Ga2BiYO6 (space group R3); r²SCAN (remark: doubtful: it includes the strain energy of another functional's geometry); BiGaO3–YGaO3 mixing energy (R3c endmembers as reference) 14.62 meV per atom